Simulation summary

head-to-tail 90° domain boundary parallel to (011) in orthorhombic Hf0.5Zr0.5O2 (space group Pca21), a twin that exchanges b and c, by the operation (a,c,-b), cations ordered in planes that alternate along a by LDA on r2SCAN+rVV10 geometries (remark: not checked against measurements) -> domain wall formation energy per unit area 588.5 mJ/m², rigid-wall hopping barrier for one step, O staying in its cation tetrahedron 95.9 mJ/m²